Simulation summary

r2SCAN predicts that CaGaTaO5 (C2/c, No. 15) has an effective electron mass at 3° to the c direction of 0.55 mₑ, an effective mass of electrons at an angle of 3° to the normal of the (100) plane of 1.1 mₑ and an effective electron mass in the b direction of 1.4 mₑ. r2SCAN predicts that Cs2NaAsO4 (P2_1/m, No. 11) has a m_e* (26° from [100]) of 0.40 mₑ, an effective electron mass in the b direction of 0.43 mₑ and an electron effective mass along an axis tilted 9 degrees from [101] of 0.44 mₑ. r2SCAN+rVV10 predicts that Mg5O4(OH)2 (P-3m1) has a conduction-band effective mass parallel to the ab plane of 0.51 mₑ and a m_e*[001] of 0.82 mₑ. r2SCAN predicts that Ba2BeN2 (I4/mmm, No. 139) has a conduction-band effective mass parallel to the ab plane of 1.5 mₑ and a m_e*[001] of 0.50 mₑ.